Computed values

## CCHCH2CO adsorbed on Ru(0001)
RPBE//rev-vdW-DF2 results
remark: the same calculation in rev-vdW-DF2 missed its lab check
ΔE_form with CH4, H2O and H2 gases as the energy reference: 5.18 eV